Simulation summary

Compound & Space group & Method & Smallest separation between any iridium atom and another atom [Å] \\
\hline
monoclinic IrMnO$_4$ & C2/m, No. 12 & rVV10 & 2.027 \\
monoclinic In$_2$Ir$_2$Ca & P2$_1$/m, No. 11 & GGA-PBEsol & 2.502 \\